C16H10CdN4S4 (space group No. 5) by LDA -> m_e* 0.89 m_0
Na2AsGeH (space group No. 11) by HSE -> theoretical energy band gap 1.04 eV
Sc7Ni2Te2 (space group Imm2) by GGA-PBEsol -> theoretical energy band gap 0.00 eV
K4NiP2 (space group No. 166), same cell size and shape as K4PtP2 by HSE -> theoretical energy band gap 1.62 eV